Computed values

With PBEsol, we obtain for RuIr2Si2 (P-3m1) a density of states within about 0.4 eV of the Fermi level of 0.569 states/eV per atom.